With MACE-MPA-0 (machine-learned potential), we obtain for trigonal B2NP (P3m1) (-0.5% uniaxial strain along [1-100]) (remark: without LO-TO splitting) a highest zone-center phonon of 732 cm⁻¹.
With DFT-PBE, we obtain for tetragonal PdSe (P42/m) (+3% biaxial strain in the (001) plane) (remark: doubtful) a density of states within about 0.4 eV of the Fermi level of 0.280 states/eV per atom.
With DFT-r2SCAN, we obtain for orthorhombic NbSi4V2Zr (Pmm2) (at 4 GPa) a longest distance from Si to its first shell of neighbours of 2.959 Å and a change in volume of -2.479 %.
With SevenNet-l3i5+D3(BJ) (machine-learned potential), we obtain for monoclinic ordered Hf0.75Ti0.25S2 (P2/m) a volume of 20.8 Å³ per atom.
With DFT-PBEsol, we obtain for orthorhombic Mn3O4 (Fdd2) a magnetic moment of 0.00 μB per atom. In the lab, Mn3O4 (spinel) shows a saturation moment per atom of 0.264 μB (4 K).
Calculations on Ga2PAs (P-4m2) (on the lattice of In2PAs) with PET-OMat-S (machine-learned potential) yield a bulk modulus of 17 GPa.
Calculations on CuAl2B6 (C2/m) with DFT-PBE yield a calculated band gap of 0.00 eV.
Calculations on rhombohedral Cu5Mo (R-3c) with WC yield a density of states within about 0.4 eV of the Fermi level of 0.790 states/eV per atom.